Computed values

ordered Cd0.75Hg0.25S [Pm-3m] was studied in r²SCAN (remark: doubtful: the cell and its end members may not have kept one structure), where its ΔE_mix vs. Fm-3m CdS and Fm-3m HgS equals 5.229 meV per atom.